Computed values

formula; symmetry; theory; maximum polar LO phonon wavenumber [cm^-1]
YCuSnS3; P21/m; r²SCAN; 321
BaZr(BO3)2 (barium zirconium borate); R-3; r²SCAN; 1401
kalsilite (KAlSiO4); P63; r²SCAN; 1129
MgNiO2; R-3m; r²SCAN+U and HSE06; 674
YAg3Se3; R-3; r²SCAN; 204
Ca2MgFeSi4O12; C2; r²SCAN+U and HSE06; 1136
Ga3AsTeSe2; Cm; r²SCAN and r²SCAN+rVV10; 297
Bi3SbS6; P21/m; r²SCAN and r²SCAN+rVV10; 312
SnC2O4 (stannous oxalate); C2/c; r²SCAN and r²SCAN+rVV10; 1720
BaCaMgP2; Cmc21; r²SCAN and r²SCAN+rVV10; 377
Ba4SrAu2O8; I4/mmm; r²SCAN; 563
YTiO3; Cc; r²SCAN+U and HSE06; 748
BaC2S2O6F6; C2/c; r²SCAN and r²SCAN+rVV10; 1337
HfAuIn; F-43m; r²SCAN; 169
BaSn2F6; C2/c; r²SCAN; 492
YNbIr2Sb2; Pmn21; r²SCAN; 255
Sm2Cu(SO4)2(TeO3)2; P-1; r²SCAN and HSE06; 1251
C2H14Mn2N2O10P2; P1; r²SCAN+U+rVV10 and HSE06; 3554
ordered GaSb0.5P0.5; I-42d; r²SCAN; 368
CuCoP2O7; P1; r²SCAN+U and HSE06; 1236
K2Ca4USi4O16; P-1; r²SCAN; 1099
Ba4Ti11O26; P1; r²SCAN; 920
Al2TeSe2; I41md; r²SCAN and r²SCAN+rVV10; 443
Mg2VN3; Cmc21; r²SCAN; 928
Pd(AsF6)2; P-1; r²SCAN+rVV10 and HSE06; 786
CaZnNiF6; P42nm; r²SCAN+U and HSE06; 528
SrCrIrO6; P312; r²SCAN+U and HSE06; 681
SrCuScSeS2; Cmcm; r²SCAN; 327
SiTe2 (silicon ditelluride); P21/c; r²SCAN and r²SCAN+rVV10; 402
Ni(VO)2(PO4)2; P21/c; r²SCAN+U and HSE06; 1212
Y2ScCrS6; P21/c; r²SCAN and PBEsol+U; 377
β-La2WO6; -; r²SCAN; 884